Calculated properties

Crystal  Case  Theory  Remark  Result
amorphous Ta2O5 with 4.7 OH per 100 Å² of surface  reaction C3H9OSi* + H* → C3H10OSi at a full inhibitor layer of (dimethylamino)trimethylsilane (bound by SiMe3(NMe2) + H* → SiC3H9* + C2H7N; 3.9 per nm²), surface cell area 1.27 nm²  transition-state theory on rev-vdW-DF2//r2SCAN+rVV10  r2SCAN+rVV10 missed its lab check on layers' densities and losses; one patch of a glass that a learned potential made; the slab has a lower form  Arrhenius activation energy Ea,f of the forward step, T = 250 °C 0.98 eV; decadic logarithm of the rate constant for the forward step in s⁻¹ at 250 °C 3.3; log10 kr (reverse reaction, kr in s⁻¹) at 250 °C 7.7
a-WO3 surface (4.1 OH nm⁻²) representing the native oxide of tungsten  reaction C4H9S* → C4H8 + S* + H* at a full inhibitor layer of butanethiol (bound by BuSH + OH* → C4H9S* + H2O; 4.1 per nm²), surface cell area 1.46 nm²  transition-state theory on rev-vdW-DF2//r2SCAN+rVV10  r2SCAN+rVV10 missed its lab check on layers' densities and losses; one patch of a glass that a learned potential made  Arrhenius activation energy Ea,f of the forward step, T = 250 °C 1.54 eV; decadic logarithm of the rate constant for the forward step in s⁻¹ at 250 °C -2.1; log10 kr (reverse reaction, kr in s⁻¹) at 250 °C 5.1
amorphous Al2O3 with 7.2 OH per 100 Å² of surface  reaction C4H11O3Si* + H* → C4H10 + H2O3Si* at a full inhibitor layer of butyltrihydroxysilane (bound by Si(nBu)(OH)3 + OH* → SiC4H11O3* + H2O; 3.6 per nm²), surface cell area 1.11 nm²  transition-state theory on r2SCAN+rVV10  this method missed its lab check on layers' densities and losses; a higher saddle may lie on the way; one patch of a glass that a learned potential made; the slab has a lower form  Arrhenius activation energy Ea,f of the forward step, T = 250 °C 1.86 eV; decadic logarithm of the prefactor k0 (in s⁻¹) for the forward step at 250 °C 12.7; decadic logarithm of the rate constant for the forward step in s⁻¹ at 250 °C -5.3; log10 kr (reverse reaction, kr in s⁻¹) at 250 °C -10.9
amorphous SiO2 with 4.1 OH per 100 Å² of surface  reaction C4H7O2* + H* → C3H8 + CO2* at a full inhibitor layer of butanoic acid (bound by nPrCOOH + OH* → C4H7O2* + H2O; 3.4 per nm²), surface cell area 1.45 nm²  transition-state theory on rev-vdW-DF2//r2SCAN+rVV10  r2SCAN+rVV10 missed its lab check on layers' densities and losses; a higher saddle may lie on the way; one patch of a glass that a learned potential made; the slab has a lower form; with estimated vibrations  Arrhenius activation energy Ea,f of the forward step, T = 250 °C 3.42 eV; decadic logarithm of the rate constant for the forward step in s⁻¹ at 250 °C -19.4; log10 kr (reverse reaction, kr in s⁻¹) at 250 °C 6.7